Computed values

Q: What does LAK give for ordered Ta0.5Nb0.5N in P2/m, No. 10 (at 12 GPa)?
A: The volume is 10.9 Å³/atom.

Task: estimate the DFT (LDA) result for ordered GaSe0.75S0.25 in P3m1, No. 156 (-4.5% (0001) biaxial strain, out-of-plane dimension fixed).
Answer: hole mass (harmonic mean over directions) 0.326 m_e